Computed values

The Mg_Cd defect in greenockite (CdS) (1 out of 18) was studied in r2SCAN+rVV10 (remark: doubtful: it includes the strain energy of another functional's geometry), where its substitution energy E_sub equals -1.72 eV.